Simulation summary

Crystal & Space group & Theory & Atomic volume [Å³ per atom] \\
\hline
WNi$_{4}$Pt$_{5}$ & P4/mmm & r2SCAN & 13.6 \\
MgAu$_{5}$Al & P4/mmm & r2SCAN & 17.8 \\
Mg$_{6}$PdCu$_{2}$ & Immm & r2SCAN & 17.9 \\
KBaNpS$_{4}$ & I4mm & r2SCAN+rVV10 & 29.8 \\